compound	functional	remark	energy of reaction with all species adsorbed separately [eV]
the reaction cyclo[C(CHC)CH(O)CHCHCH]* + O* → cyclo[C(CHC)CH(O)CHCCH]* + OH* on Rh(100)	optB88-vdW//rev-vdW-DF2	not checked against measurements	0.55